Computed values

An O atom (bonded to 3 Ga at 1.83 to 1.92 Å) (the lower in coupling of 2 such) in Ga2O3 in the amorphous phase (pristine structure from quench run 5) was studied in LAK on r2SCAN geometries (remark: such values missed their lab check; a learned potential made the glass), where its ¹⁷O C_Q equals 5.85 MHz.